Computed values

DFT-PBEsol predicts that a slab model of the (100) surface of indium monoantimonide (t ≈ 14 Å, outermost Sb atoms replaced with Bi) has an average nearest-neighbor distance of 3.010 Å, a height difference Δz between the highest and lowest atoms of 12.40 Å and a nearest-neighbor distance between a substituted site and the rest of the film of 3.027 Å. HSE06@PBE predicts that C substituting for N (site 3 of 8) in Ge2Sn3SiN8 (space group Pm) (12.5% C) has a calculated widest gap in the density of states around E_F of 1.270 eV, a calculated occupied-unoccupied gap of 1.270 eV, a net spin magnetic moment per cell of 1 μB and a maximum site-projected spin moment of 0.242 μB. DFT (LDA) gives a neutral Sb-site vacancy (VSb) in BiSbN2F2 (space group #15) (24-atom supercell, referenced to the pure elements) (remark: doubtful: it includes the strain energy of another functional's geometry) a defect formation energy of 8.3 eV. rev-vdW-DF2 predicts that a 2D sheet of ordered MoS1.5Se0.5 (space group #11) (3L) has a hole effective mass m_h* harmonically averaged over directions of 0.921 m_0. DFT-PBE gives neutral antisite Li on the Ti sublattice (LiTi) in Li2TiWO6 (space group #146) (40 atoms/cell) (remark: doubtful: the result may have an error that comes from the set-up or the analysis) an average outward relaxation of the first-neighbor shell around the defect of 0.136 Å. DFT-PBEsol predicts that GaAl5P3As3 (space group P3m1) has a single-crystal elastic constant C13 of 41.25 GPa, a single-crystal elastic constant C33 of 154.2 GPa, a single-crystal elastic constant C44 of 38.02 GPa, a Poisson's ratio (Voigt–Reuss–Hill average) of 0.268 and a H_V (empirical estimate) of 6.539 GPa. DFT-r2SCAN predicts that Sn4AsS2Cl (space group #6) has a calculated bandgap of 0.2 eV. PBE+U predicts that the (100) surface of CoF2 (space group P42/mnm) (9.2 Å film) has a magnetic moment of 1.0 μB/atom. DFT (LDA) predicts that SiGeN2O (100) (space group #4) (19.1 Å thick layer) has a surface energy per unit area of 1.9 J m-2. DFT-PBEsol gives ordered Sc0.5Al0.5N (110) (space group #123) (8.6 Å thick layer) a surface energy per unit area of 1.2 J m-2. TPSS gives ordered Ga0.375Al0.625Sb0.25As0.75 (space group #8) a hole effective mass m_h* harmonically averaged over directions of 0.164 m_0. PET-OMAD-S (machine-learned potential) gives ordered CdS0.5Te0.25Se0.25 (space group #6) an energy of mixing ΔE_mix (reference states: Cd2SSe and Cd2STe, both in space group P3m1) of 2.038 meV atom⁻¹. SevenNet-0 (machine-learned potential) gives B8N4As3P (space group #160) (remark: doubtful: it relaxed to a cell whose proportions differ from the given one's by over 8%) a single-crystal elastic constant C44 of 102.5 GPa, a highest zone-center phonon frequency of the computed cell of 1211 cm-1 and an energy of mixing ΔE_mix (reference states: B2NP and B2NAs, both in space group R3m) of -1.053 meV atom⁻¹. DFT-r2SCAN predicts that TiSnS4 (space group #74) has a formation energy from the elements of -0.9 eV per atom. r²SCAN+rVV10 predicts that a sheet of NbWS2Se2 (space group Cm) (1 layer) has a DOS within ~0.2 eV of E_F of 0.591 states/eV per atom. DFT-PBEsol predicts that a neutral Ga self-interstitial (Ga_i) in ordered Ga0.5Al0.5N (space group #8) (48 atoms/cell) has a net spin magnetic moment per cell of 1 μB and a maximum site-projected spin moment of 0.210 μB.